First-principles data

polar orthorhombic (Pca21) HfO2 with N on 3.12% of the anion sites and compensating vacancies on 1.56% of the O sites ((001) film at 0% biaxial strain, Hf32O61N2 cell, single domain, axis 1 the long one and 3 along the polarization as counted from fluorite) was studied in r2SCAN+rVV10 (remark: not checked against measurements), where its elastic constant C44 equals 93 GPa, its elastic constant C55 equals 94 GPa and its elastic constant C66 equals 131 GPa.